Relaxed structures from a DFT study of interstitial In near the interface of amorphous Al2O3 on amorphous InGaZn4O7

They can include metastable forms and reference structures, such as a clean host or a free molecule. Learned potentials proposed many of the starting structures, and made any amorphous part.

A periodic cell (Al52Ga11In12O155Zn44, charge +3), relaxed in HSE06:
274
Lattice="11 0 0 0 11 0 0 0 25.5228" pbc="T T T"
O 2.128 0.286 -0.001
Al 3.565 1.311 0.022
Zn 0.51 1.336 0.072
O 5.457 3.841 0.067
Zn 2.36 6.857 0.101
O 8.515 7.732 0.184
Al 10.637 4.596 0.274
Zn 5.074 8.659 0.343
Ga 6.625 0.507 0.437
Zn 10.513 7.895 0.381
In 7.486 5.824 0.552
O 6.978 9.741 0.582
O 3.174 8.787 0.707
Zn 8.59 2.39 1.333
O 2.944 5.62 1.367
O 5.997 7.202 1.428
O 3.938 1.79 1.7
O 10.404 1.608 1.769
O 7.684 4.074 1.973
O 6.793 1.421 2.067
In 5.605 3.184 2.092
O 10.778 4.473 2.087
O 0.768 7.633 2.11
In 7.736 8.44 2.094
Zn 4.393 6.551 2.313
Zn 1.291 5.75 2.449
Zn 2.288 8.871 2.47
O 8.741 6.683 2.715
Zn 10.712 10.938 2.664
O 9.48 9.478 2.922
O 1.677 10.665 3.037
Ga 3.049 0.959 3.096
Zn 0.369 2.781 3.103
O 4.75 4.819 3.102
In 9.04 4.79 3.532
Zn 10.377 7.727 3.502
O 3.72 7.916 3.591
O 6.926 9.544 3.644
Zn 6.279 0.483 3.651
O 2.151 2.415 3.821
O 4.411 10.998 3.917
Zn 5.193 8.975 4.294
O 1.806 5.45 4.372
Ga 8.677 10.17 4.528
O 5.222 2.825 4.624
O 10.28 0.268 4.737
O 10.338 3.374 4.721
In 5.975 5.121 4.696
In 3.3 3.885 4.777
Zn 2.412 7.279 4.936
O 0.768 8.404 4.878
Zn 1.018 10.354 5.011
O 7.724 4.222 5.054
O 7.54 0.571 5.195
O 9.798 6.322 5.176
O 6.53 7.016 5.302
In 0.349 4.847 5.789
O 8.899 8.891 5.848
Zn 4.32 0.167 5.853
Zn 9.747 1.71 5.948
Ga 8.221 7.156 5.907
O 4.357 5.299 6.018
In 6.742 2.619 6.088
O 2.411 0.093 6.17
O 5.272 9.395 6.25
Zn 4.918 7.312 6.477
O 1.931 3.592 6.647
O 3.012 7.74 6.739
In 10.724 7.97 6.657
Zn 6.901 10.664 6.845
Zn 1.722 1.633 7.013
O 5.466 1.168 7.057
O 8.352 2.123 7.301
O 0.538 6.142 7.438
Zn 2.52 9.519 7.459
O 10.919 1.552 7.63
O 8.725 7.029 7.725
O 0.615 9.431 7.698
O 6.37 4.029 7.903
Zn 4.766 5 7.957
Zn 2.329 6.705 8.22
Zn 5.306 8.996 8.321
O 5.53 6.933 8.409
Ga 2.053 3.782 8.539
O 7.031 9.79 8.528
Zn 4.354 1.095 8.636
Zn 9.822 2.824 8.642
Zn 7.396 5.68 8.7
Zn 0.077 10.941 8.735
O 3.823 10.159 8.804
O 2.694 2.08 8.887
Zn 7.094 2.464 8.869
Zn 10.294 5.696 8.999
O 3.204 5.096 9.071
O 8.81 4.463 9.293
In 8.513 8.56 9.278
O 0.478 4.007 9.429
O 2.345 7.701 9.819
O 9.605 10.226 9.819
O 5.748 1.48 9.989
O 8.629 2.094 10.154
O 10.399 7.201 10.212
O 1.297 0.016 10.323
O 7.558 7.054 10.348
Zn 5.613 7.221 10.428
In 2.842 9.553 10.679
Zn 5.589 10.587 10.84
Ga 8.626 0.433 10.911
Ga 1.043 7.284 11.032
In 2.258 1.719 11.056
Ga 8.465 3.735 11.144
Zn 3.446 5.171 11.25
O 4.784 8.822 11.19
O 6.639 3.996 11.293
Ga 5.444 2.599 11.425
Zn 0.459 4.388 11.424
O 3.727 3.243 11.46
Zn 10.858 10.065 11.499
O 7.306 10.377 11.496
O 3.764 0.28 11.697
O 9.652 4.987 11.826
Zn 8.957 6.957 11.765
O 4.957 6.163 11.946
O 1.698 5.812 12.014
O 1.239 8.822 12.017
O 0.753 2.647 12.153
O 9.818 0.461 12.287
O 9.473 8.645 12.64
Zn 6.477 5.322 12.81
O 8.461 2.699 12.892
Zn 4.755 7.85 13.016
O 5.689 1.661 13.104
Ga 10.197 2.044 13.191
Zn 7.899 9.608 13.166
Al 4.202 0.551 13.393
O 8.01 6.268 13.598
Zn 0.061 8.577 13.719
Zn 9.693 5.337 13.815
O 3.018 7.569 13.879
O 3.155 1.698 14.039
Ga 7.137 2.457 14.142
Zn 4.297 3.284 14.099
Al 2.029 6.107 14.086
O 6.352 8.35 14.101
Zn 1.554 2.733 14.178
O 2.714 4.456 14.221
O 0.245 6.679 14.245
O 6.171 4.084 14.332
O 4.247 10.017 14.312
O 10.525 3.756 14.384
O 0.197 1.303 14.483
O 7.211 10.667 14.633
O 1.252 9.676 14.811
Al 2.864 8.963 14.946
Al 7.559 7.329 14.987
Al 5.795 9.78 15.27
Al 0.357 0.016 15.576
O 7.803 1.909 15.773
O 9.041 7.835 15.826
Al 8.127 0.204 16.007
O 4.331 5.676 16.004
O 1.834 6.029 16.003
O 9.703 10.427 15.951
O 4.549 3.21 16.127
Al 10.744 3.773 16.114
Al 5.889 4.794 16.063
Al 0.193 6.718 16.08
Al 2.956 4.429 16.161
O 6.785 6.387 16.215
O 1.484 3.261 16.256
O 5.313 0.167 16.547
O 10.098 5.424 16.575
O 3.182 8.448 16.579
O 6.377 8.909 16.697
O 7.383 4.169 16.964
O 0.326 8.216 17.047
Al 9.716 8.972 16.966
O 0.898 0.534 17.08
Al 4.824 1.78 17.129
O 9.831 2.881 17.247
Al 3.488 6.49 17.4
Al 1.593 2.003 17.542
Al 7.942 2.552 17.541
Al 8.544 5.367 17.541
O 7.715 0.034 17.733
Al 6.401 7.466 17.793
Al 1.916 8.671 17.817
O 3.262 1.539 17.935
O 3.06 4.725 17.929
Al 6.067 10.25 17.974
O 6.144 2.363 18.202
O 4.999 6.568 18.421
O 7.762 6.601 18.547
O 2.388 7.201 18.598
O 9.453 9.437 18.659
O 2.2 10.038 18.841
O 1.066 2.949 18.925
O 8.765 1.909 19.092
Al 10.174 3.077 19.103
O 9.145 4.579 19.091
O 5.957 8.827 19.067
Al 8.919 0.148 19.241
Al 3.302 0.347 19.244
O 5.064 0.144 19.301
Al 2.482 4.188 19.476
Al 5.708 3.111 19.72
O 6.418 4.704 20.045
O 1.105 5.294 20.043
O 3.908 3.108 20.093
Al 8.147 5.631 20.133
Al 5.155 5.941 20.064
O 0.695 8.414 20.134
Al 9.97 8.513 20.056
O 10.643 0.251 20.255
Al 1.98 6.962 20.3
Al 1.153 10.146 20.405
O 9.295 7.005 20.455
Al 5.005 8.654 20.548
O 3.534 5.583 20.617
O 7.726 10.815 20.553
Al 6.073 0.349 20.829
O 2.413 0.434 20.78
O 10.499 3.028 20.943
O 3.274 8.342 20.944
O 5.865 2.067 21.139
O 5.806 7.168 21.181
Al 0.536 4.367 21.394
O 9.481 9.19 21.643
O 5.263 9.999 21.64
Al 10.713 1.423 21.656
Al 4.213 2.621 21.821
O 2.14 3.766 22.037
O 8.321 5.556 22.002
O 1.789 6.633 22.105
Al 8.975 7.302 22.17
Al 8.367 10.489 22.22
O 0.918 10.071 22.348
O 9.209 1.122 22.52
Al 3.24 5.346 22.469
Al 2.316 0.318 22.561
Al 2.925 8.086 22.694
O 3.917 1.158 22.779
O 4.655 4.081 22.779
O 1.029 1.606 22.941
O 10.749 4.833 22.93
O 6.803 0.325 23.002
O 7.59 7.918 23.013
Al 5.92 7.234 23.055
O 4.152 6.849 23.155
Al 8.928 4.578 23.286
O 10.37 7.497 23.27
Al 10.571 9.312 23.344
O 7.525 3.384 23.357
Al 5.032 10.577 23.358
Al 7.866 1.668 23.513
O 3.225 9.851 23.465
Al 0.743 6.363 23.593
Al 1.605 3.259 23.741
Al 6.001 4.207 23.916
O 8.92 9.943 23.891
O 2.26 5.109 24.072
O 1.856 7.898 24.143
O 5.732 8.879 24.077
O 6.45 5.874 24.183
Al 7.664 8.883 24.538
O 2.927 2.71 24.79
O 0.331 3.177 25.048
Al 2.071 9.562 24.959
O 5.008 0.399 25.075
O 9.029 4.754 25.073
O 0.249 9.549 25.068
O 7.983 1.504 25.249
O 0.332 6.151 25.397
Zn 3.532 4.367 25.508

A periodic cell (Al52Ga11In12O155Zn44, charge +2, net moment 1 μB), relaxed in HSE06:
274
Lattice="11 0 0 0 11 0 0 0 25.5228" pbc="T T T"
Al 3.563 1.315 0.008
Zn 0.507 1.338 0.083
O 5.437 3.816 0.07
Zn 2.305 6.886 0.153
O 8.521 7.755 0.17
Al 10.639 4.589 0.273
Zn 5.063 8.652 0.341
Ga 6.611 0.504 0.44
Zn 10.501 7.894 0.392
In 7.524 5.836 0.607
O 6.975 9.741 0.57
O 3.161 8.798 0.709
Zn 8.581 2.359 1.347
O 2.934 5.62 1.364
O 5.981 7.219 1.424
O 3.929 1.778 1.687
O 10.398 1.581 1.757
O 7.675 4.031 1.983
O 6.788 1.399 2.065
In 5.6 3.17 2.111
O 10.789 4.456 2.077
O 0.767 7.614 2.104
In 7.725 8.448 2.092
Zn 4.383 6.557 2.312
Zn 1.294 5.721 2.475
Zn 2.287 8.864 2.488
O 8.674 6.612 2.601
Zn 10.698 10.914 2.662
O 9.485 9.431 2.937
O 1.671 10.662 3.014
Ga 3.047 0.953 3.088
Zn 0.361 2.76 3.103
O 4.732 4.823 3.097
In 9.031 4.768 3.526
Zn 10.384 7.698 3.507
O 3.722 7.92 3.595
O 6.935 9.566 3.643
Zn 6.268 0.518 3.684
O 2.149 2.404 3.82
O 4.403 10.989 3.914
Zn 5.21 8.972 4.303
O 1.812 5.446 4.383
Ga 8.668 10.166 4.536
O 5.263 2.799 4.556
O 10.275 0.261 4.723
O 10.317 3.36 4.709
In 5.984 5.168 4.657
In 3.315 3.873 4.772
Zn 2.418 7.273 4.947
O 0.791 8.423 4.874
Zn 1.028 10.372 4.989
O 7.726 4.291 5.102
O 9.793 6.375 5.1
O 7.551 0.583 5.206
O 6.519 7.071 5.266
Zn 4.313 0.175 5.849
In 0.34 4.837 5.788
Zn 9.731 1.708 5.938
Ga 8.215 7.166 5.894
O 8.889 8.912 5.884
O 4.386 5.286 6.012
In 6.737 2.66 6.089
O 2.404 0.093 6.173
O 5.275 9.417 6.258
Zn 4.92 7.307 6.474
O 1.945 3.59 6.65
In 10.734 7.995 6.643
O 3.021 7.74 6.75
Zn 6.899 10.703 6.864
O 5.452 1.199 7.047
Zn 1.71 1.642 7.001
O 8.338 2.119 7.305
O 0.527 6.16 7.431
Zn 2.522 9.525 7.455
O 10.909 1.542 7.626
O 8.699 7.009 7.713
O 0.628 9.407 7.75
O 6.363 4.024 7.927
Zn 4.761 5.003 7.953
Zn 2.314 6.713 8.228
Zn 5.296 8.999 8.302
O 5.53 6.94 8.407
Ga 2.051 3.785 8.538
Zn 4.342 1.108 8.624
Zn 9.815 2.833 8.624
O 7.006 9.825 8.56
Zn 7.395 5.671 8.683
Zn 0.071 10.94 8.737
O 3.822 10.169 8.813
O 2.686 2.084 8.907
Zn 7.089 2.447 8.87
Zn 10.297 5.698 8.986
O 3.205 5.097 9.083
In 8.499 8.56 9.239
O 8.813 4.468 9.301
O 0.481 4.011 9.439
O 2.374 7.679 9.849
O 9.591 10.217 9.825
O 5.736 1.479 9.989
O 8.632 2.094 10.156
O 10.412 7.187 10.225
O 1.289 0.011 10.331
O 7.561 7.068 10.347
Zn 5.612 7.227 10.419
In 2.841 9.555 10.679
Zn 5.596 10.578 10.797
Ga 8.627 0.435 10.918
In 2.255 1.72 11.049
Ga 1.055 7.274 11.043
Ga 8.469 3.737 11.136
Zn 3.453 5.172 11.231
O 4.788 8.828 11.196
O 6.643 3.988 11.307
Ga 5.444 2.594 11.429
Zn 0.46 4.389 11.422
O 3.73 3.245 11.494
Zn 10.852 10.05 11.487
O 7.287 10.429 11.538
O 3.753 0.284 11.706
Zn 8.965 6.962 11.748
O 9.653 4.985 11.834
O 4.961 6.166 11.943
O 1.706 5.805 12.042
O 1.238 8.816 12.025
O 0.761 2.65 12.167
O 9.831 0.458 12.286
O 9.469 8.644 12.65
Zn 6.481 5.325 12.806
O 8.468 2.696 12.898
Zn 4.755 7.853 13.008
O 5.683 1.669 13.12
Ga 10.202 2.042 13.188
Zn 7.893 9.605 13.167
Al 4.199 0.55 13.397
O 8.011 6.269 13.602
Zn 0.063 8.579 13.718
Zn 9.694 5.341 13.811
O 3.023 7.566 13.884
O 3.159 1.685 14.081
Ga 7.141 2.46 14.142
Zn 4.301 3.279 14.088
Al 2.031 6.101 14.07
O 6.349 8.347 14.107
Zn 1.561 2.731 14.174
O 2.722 4.452 14.233
O 6.178 4.088 14.335
O 0.25 6.682 14.254
O 4.247 10.015 14.317
O 10.533 3.767 14.388
O 0.191 1.313 14.498
O 7.213 10.66 14.644
O 1.255 9.678 14.816
Al 2.866 8.961 14.946
Al 7.558 7.328 14.987
Al 5.793 9.777 15.273
Al 0.362 0.02 15.579
O 7.803 1.907 15.777
O 9.03 7.841 15.834
Al 8.13 0.203 16.011
O 4.338 5.677 16.01
O 1.845 6.028 16.007
O 9.709 10.431 15.957
O 4.558 3.213 16.129
Al 10.752 3.777 16.114
Al 5.893 4.791 16.061
Al 0.207 6.714 16.083
Al 2.963 4.428 16.16
O 6.791 6.386 16.221
O 1.489 3.262 16.261
O 5.313 0.166 16.553
O 10.105 5.429 16.584
O 3.183 8.449 16.581
O 6.362 8.905 16.703
O 7.389 4.17 16.964
O 0.329 8.215 17.047
Al 9.719 8.971 16.966
O 0.903 0.535 17.085
Al 4.827 1.78 17.126
O 9.836 2.885 17.245
Al 3.488 6.486 17.4
Al 1.599 2.005 17.544
Al 7.947 2.556 17.538
Al 8.545 5.373 17.54
O 7.717 0.023 17.735
Al 6.399 7.465 17.796
Al 1.919 8.671 17.818
O 3.268 1.539 17.938
O 3.065 4.721 17.933
Al 6.067 10.249 17.979
O 6.15 2.361 18.2
O 4.997 6.57 18.427
O 7.761 6.601 18.553
O 2.388 7.199 18.598
O 9.458 9.434 18.66
O 2.205 10.037 18.842
O 1.07 2.948 18.927
O 8.769 1.906 19.085
Al 10.177 3.078 19.099
O 9.143 4.578 19.089
O 5.962 8.825 19.074
Al 8.921 0.145 19.238
Al 3.307 0.347 19.248
O 5.069 0.145 19.307
Al 2.487 4.188 19.483
Al 5.711 3.106 19.718
O 6.419 4.7 20.041
O 1.103 5.297 20.039
O 3.913 3.103 20.095
Al 8.147 5.629 20.135
Al 5.156 5.936 20.066
O 0.699 8.415 20.133
Al 9.973 8.507 20.055
O 10.644 0.252 20.252
Al 1.984 6.961 20.301
Al 1.152 10.148 20.406
O 9.303 6.998 20.454
O 7.728 10.813 20.547
O 3.535 5.576 20.615
Al 5.011 8.644 20.553
Al 6.078 0.347 20.842
O 2.414 0.429 20.779
O 10.496 3.031 20.936
O 3.28 8.332 20.944
O 5.874 2.068 21.139
O 5.812 7.159 21.183
Al 0.531 4.372 21.391
O 9.48 9.189 21.635
O 5.262 9.992 21.638
Al 10.712 1.427 21.652
Al 4.225 2.622 21.826
O 2.137 3.768 22.024
O 8.314 5.557 22.002
O 1.792 6.631 22.102
Al 8.976 7.301 22.168
Al 8.371 10.491 22.214
O 0.913 10.074 22.347
O 9.205 1.127 22.512
Al 3.24 5.34 22.472
Al 2.314 0.319 22.563
Al 2.933 8.076 22.698
O 3.919 1.155 22.77
O 4.662 4.082 22.782
O 1.029 1.611 22.924
O 10.74 4.837 22.922
O 6.802 0.325 22.983
O 7.591 7.921 23.008
Al 5.927 7.22 23.066
O 4.159 6.837 23.15
Al 8.918 4.586 23.296
O 10.376 7.496 23.259
Al 10.572 9.309 23.345
O 7.52 3.386 23.36
Al 5.029 10.566 23.356
Al 7.861 1.669 23.511
O 3.225 9.843 23.454
Al 0.748 6.36 23.593
Al 1.602 3.261 23.734
Al 6 4.21 23.941
O 8.922 9.947 23.88
O 2.248 5.101 24.062
O 1.863 7.889 24.143
O 5.726 8.874 24.072
O 6.463 5.874 24.208
Al 7.663 8.888 24.534
O 2.927 2.713 24.775
O 0.327 3.172 25.034
Al 2.068 9.561 24.953
O 5.002 0.394 25.061
O 9.03 4.756 25.077
O 0.248 9.539 25.064
O 7.972 1.495 25.242
O 0.322 6.15 25.388
O 2.124 0.293 25.479
Zn 3.522 4.373 25.511

A periodic cell (Al52Ga11In11O155Zn44), relaxed in r2SCAN:
273
Lattice="11 0 0 0 11 0 0 0 25.5228" pbc="T T T"
Al 3.635 1.368 0.043
O 5.565 3.897 0.146
Zn 3.607 4.433 0.084
Zn 0.566 1.357 0.159
O 8.558 7.752 0.152
Al 10.7 4.598 0.354
Zn 2.267 7.006 0.377
Zn 10.512 7.915 0.424
Zn 5.094 8.603 0.375
Ga 6.646 0.509 0.534
O 7.012 9.741 0.569
In 7.568 5.812 0.67
O 3.227 8.899 0.751
Zn 8.637 2.333 1.419
O 3.05 5.677 1.432
O 6.012 7.195 1.432
O 3.975 1.848 1.709
O 10.448 1.583 1.792
O 6.876 1.38 2.143
O 7.816 3.997 2.09
O 10.909 4.478 2.134
O 0.924 7.622 2.067
In 7.716 8.445 2.112
In 5.745 3.213 2.255
O 8.71 6.617 2.544
Zn 1.417 5.686 2.563
Zn 4.557 6.5 2.553
Zn 2.4 8.944 2.559
Zn 10.682 10.898 2.688
O 9.538 9.367 2.867
O 1.673 10.722 2.992
Ga 3.064 1 3.078
Zn 0.366 2.786 3.15
O 4.857 4.777 3.231
Zn 10.477 7.665 3.43
O 3.778 7.98 3.612
O 6.933 9.645 3.609
In 8.951 4.873 3.692
O 4.378 0.05 3.932
Zn 6.29 0.676 3.9
O 2.19 2.456 3.87
O 2.042 5.43 4.432
O 5.544 2.558 4.471
Zn 5.289 8.973 4.5
Ga 8.637 10.014 4.523
In 3.596 3.888 4.612
O 10.255 0.166 4.712
O 10.193 3.302 4.691
O 0.872 8.462 4.832
O 10.234 6.249 4.868
Zn 2.457 7.332 4.906
Zn 1.032 10.391 4.983
O 7.709 0.43 5.353
O 7.754 5.103 5.431
O 6.154 7.39 5.381
O 8.843 8.51 5.59
In 0.448 4.746 5.694
Zn 4.254 0.505 5.818
Zn 9.397 1.62 5.822
Ga 7.821 6.925 5.887
In 6.484 3.513 6.13
O 2.352 0.136 6.213
O 4.549 4.68 6.304
Zn 4.779 6.6 6.33
O 5.149 9.806 6.274
In 10.639 7.823 6.468
O 1.788 3.511 6.716
O 3.113 7.615 6.749
Zn 6.699 10.922 6.917
Zn 1.451 1.611 6.963
O 5.387 1.509 7.137
O 8.138 2.491 7.093
O 0.502 6.089 7.43
Zn 2.483 9.483 7.373
O 10.645 1.435 7.57
O 0.566 9.252 7.635
O 8.581 6.985 7.68
Zn 5.149 8.78 7.907
Zn 2.224 6.724 8.229
O 6.325 4.104 8.281
Zn 4.656 4.88 8.322
O 5.423 6.87 8.42
Zn 9.621 2.843 8.478
Zn 4.185 1.021 8.579
Ga 1.938 3.735 8.554
O 6.776 9.813 8.59
Zn 10.996 10.811 8.611
Zn 6.882 2.253 8.67
Zn 7.374 5.693 8.788
O 3.779 10.078 8.765
O 2.568 2.033 8.912
Zn 10.311 5.662 8.972
In 8.37 8.547 9.127
O 3.02 5.073 9.203
O 8.821 4.487 9.311
O 0.383 3.92 9.474
O 9.49 10.164 9.744
O 2.389 7.652 9.863
O 5.618 1.358 9.957
O 8.475 2.05 10.018
O 10.417 7.123 10.249
O 1.197 10.921 10.199
O 7.495 7.094 10.359
Zn 5.495 7.224 10.366
Zn 5.788 10.347 10.354
In 2.848 9.561 10.657
Ga 8.604 0.443 10.877
In 2.118 1.665 10.991
Ga 8.395 3.682 11.047
Ga 1.064 7.244 11.049
O 4.805 8.851 11.207
O 6.58 3.918 11.338
Zn 3.415 5.089 11.312
Ga 5.396 2.487 11.39
Zn 0.382 4.384 11.402
Zn 10.804 9.971 11.38
O 3.689 3.173 11.518
O 7.233 10.514 11.558
Zn 8.95 6.948 11.708
O 3.504 0.276 11.782
O 9.567 4.929 11.83
O 4.924 6.15 11.932
O 1.21 8.799 12.02
O 9.908 0.486 12.145
O 1.667 5.767 12.072
O 0.763 2.676 12.204
O 9.428 8.653 12.616
O 8.436 2.602 12.837
Zn 6.458 5.302 12.773
Zn 4.754 7.86 12.982
O 5.617 1.64 13.128
Zn 7.817 9.577 13.113
Ga 10.188 2.03 13.159
Al 4.12 0.521 13.398
O 7.987 6.267 13.581
Zn 0.034 8.59 13.676
Zn 9.651 5.314 13.78
O 3.015 7.536 13.859
Al 1.998 6.077 14.025
Ga 7.117 2.421 14.101
Zn 4.313 3.241 14.07
O 6.347 8.343 14.104
Zn 1.586 2.686 14.153
O 2.736 4.433 14.212
O 0.207 6.682 14.217
O 3.182 1.637 14.275
O 6.195 4.078 14.328
O 4.239 9.98 14.321
O 10.479 3.744 14.38
O 0.179 1.285 14.465
O 7.219 10.656 14.631
O 1.249 9.642 14.81
Al 2.864 8.922 14.933
Al 7.567 7.322 14.972
Al 5.792 9.781 15.268
Al 0.375 0.003 15.559
O 7.808 1.911 15.756
O 9.053 7.827 15.828
Al 8.147 0.206 15.989
O 4.343 5.699 15.999
O 1.81 6.01 15.96
Al 0.177 6.721 16.046
O 9.72 10.421 15.952
O 4.585 3.247 16.138
Al 10.745 3.769 16.099
Al 2.957 4.448 16.134
Al 5.898 4.785 16.051
O 1.487 3.26 16.241
O 6.807 6.386 16.221
O 5.322 0.166 16.557
O 10.105 5.42 16.58
O 3.187 8.422 16.579
O 6.39 8.915 16.702
O 7.398 4.169 16.979
Al 9.732 8.968 16.97
O 0.919 0.527 17.066
Al 4.835 1.792 17.104
O 0.338 8.202 17.058
O 9.848 2.866 17.246
Al 3.523 6.498 17.409
Al 1.615 2.002 17.526
Al 7.958 2.543 17.53
Al 8.557 5.374 17.546
O 7.743 0.048 17.728
Al 6.427 7.471 17.796
Al 1.93 8.666 17.832
O 3.286 1.547 17.937
O 3.06 4.737 17.918
Al 6.09 10.264 17.987
O 6.163 2.351 18.194
O 5.034 6.557 18.428
O 7.795 6.618 18.558
O 2.426 7.205 18.619
O 9.48 9.445 18.664
O 2.237 10.047 18.842
O 1.093 2.951 18.915
O 8.779 1.925 19.11
Al 10.201 3.085 19.111
O 9.181 4.592 19.095
O 5.982 8.831 19.074
Al 8.95 0.162 19.25
O 5.102 0.153 19.331
Al 3.34 0.36 19.257
Al 2.511 4.195 19.48
Al 5.747 3.109 19.716
O 6.465 4.703 20.046
O 3.947 3.119 20.091
O 1.14 5.303 20.069
Al 5.199 5.941 20.079
O 0.738 8.427 20.136
Al 10.01 8.521 20.063
Al 8.192 5.639 20.157
O 10.683 0.274 20.257
Al 2.034 6.971 20.333
Al 1.192 10.161 20.425
O 9.343 7.011 20.464
O 3.574 5.593 20.628
Al 5.048 8.657 20.572
O 7.761 10.815 20.556
O 2.454 0.443 20.793
Al 6.115 0.362 20.881
O 10.543 3.043 20.946
O 3.317 8.35 20.97
O 5.911 2.088 21.145
O 5.866 7.168 21.181
Al 0.581 4.376 21.432
O 9.536 9.208 21.642
Al 10.755 1.444 21.68
O 5.303 9.997 21.665
Al 4.258 2.653 21.843
O 2.205 3.774 22.044
O 8.38 5.563 22.026
O 1.841 6.658 22.137
Al 9.038 7.311 22.192
Al 8.411 10.493 22.23
O 0.955 10.093 22.36
O 9.245 1.137 22.529
Al 3.297 5.354 22.512
Al 2.361 0.342 22.589
Al 2.983 8.086 22.747
O 3.969 1.172 22.774
O 4.73 4.107 22.797
O 1.08 1.639 22.943
O 6.844 0.338 22.986
O 10.794 4.838 22.961
O 7.638 7.97 22.986
Al 5.987 7.233 23.078
O 4.222 6.847 23.152
Al 8.969 4.595 23.346
O 10.446 7.512 23.276
O 7.572 3.387 23.387
Al 10.622 9.328 23.377
Al 5.079 10.575 23.396
O 3.268 9.861 23.473
Al 7.911 1.669 23.563
Al 0.832 6.373 23.665
Al 1.679 3.295 23.788
O 8.971 9.962 23.898
Al 6.059 4.232 23.982
O 2.292 5.112 24.087
O 5.76 8.875 24.093
O 6.555 5.896 24.192
O 1.947 7.886 24.223
Al 7.705 8.901 24.554
O 3.057 2.78 24.781
Al 2.128 9.595 24.992
O 5.063 0.434 25.081
O 0.412 3.188 25.093
O 9.086 4.736 25.131
O 0.304 9.558 25.089
O 8.017 1.486 25.291
O 0.348 6.167 25.426
O 2.183 0.352 25.453
